First-principles data

Q: What does rev-vdW-DF2 give for atomic N adsorbed on Ni(111)?
A: The nearest surface Ni distance from adsorbate N is 1.75 Å.